Calculated properties

Cd2AsCl [P3m1, #156] / LDA (remark: doubtful: it includes the strain energy of another functional's geometry) / ΔEf: -0.31 eV/atom
Sn3S2Se4 [Cm], sheet, 1 layer / PBE+D3(BJ) / ΔEf: -0.32 eV/atom
Ga5AlP3As3 [Pm, #6] / SCAN (remark: doubtful: it includes the strain energy of another functional's geometry) / ΔEf: -0.45 eV/atom
tetragonal lead(II) oxide, freestanding sheet, 1 layer thick / r2SCAN (remark: doubtful: it includes the strain energy of another functional's geometry) / ΔEf: -1.25 eV/atom
TiPtSi [Pnma, #62] / PW91 (remark: doubtful: it includes the strain energy of another functional's geometry) / ΔEf: -1.00 eV/atom
CsRbRe2N4F4 [C2, #5] / PET-MAD-S 1.6 (machine-learned potential) / ΔEf: -1.26 eV/atom
SnC2Si5 [Amm2, #38] / PBE / ΔEf: 0.38 eV/atom
InGa4AlN6 [P3, #143] / PBEsol / ΔEf: -0.66 eV/atom
TaVB4 [Immm, #71] / PBE / ΔEf: -0.68 eV/atom
SnSiGe2O8 [P2/m, #10] / PBE / ΔEf: -1.77 eV/atom
Zr3SeS5, freestanding sheet / r2SCAN (remark: doubtful: it includes the strain energy of another functional's geometry) / ΔEf: -1.74 eV/atom
rutile titanium dioxide / PBE (remark: doubtful: it includes the strain energy of another functional's geometry) / ΔEf: -2.99 eV/atom; vs observed: formation enthalpy -945 kJ/mol (rutile, 298.15 K)
KAlTe2 [I4/mcm] / r2SCAN (remark: doubtful: it includes the strain energy of another functional's geometry) / ΔEf: -0.95 eV/atom
α-aluminum arsenate / r2SCAN (remark: doubtful: it includes the strain energy of another functional's geometry) / ΔEf: -2.20 eV/atom; vs observed: formation enthalpy -1431.1 kJ/mol (298.15 K)
SnPtS2Se2 [Pm, #6] / LDA (remark: doubtful: it includes the strain energy of another functional's geometry) / ΔEf: -0.46 eV/atom
InVO3 [R32, #155] / r2SCAN (remark: doubtful: it includes the strain energy of another functional's geometry) / ΔEf: -2.17 eV/atom